Simulation summary

near-interfacial O_i defect in an a-Al2O3/a-InGaZn4O7 stack, 0.1 Å into the amorphous Al2O3 from interface 1, bonded to 2 O at charge +2, bonded to 2 Al + 3 Zn at charge -2; TASK (remark: one site in one model; shallow levels aren't counted; includes a wider rearrangement of the stack; the defect moves or rebonds away from this site; its depth differs with its charge); equilibrium trap charge state with EF at Ev of a-InGaZn4O7 2 e; stable defect charge for the Fermi level at the bottom of the conduction band of amorphous InGaZn4O7 -2 e